Simulation summary

HSE06 predicts that hexagonal Cl6 Cs2 Mg1 Sc1 (space group P6̄m2, hexagonal) has a calculated direct gap Eg^dir of 1.79 eV.
r²SCAN gives monoclinic ordered LiIn₀.₅Al₀.₅S₂ (space group Pc, monoclinic) an average volume per atom of 21.3 Å^3/atom.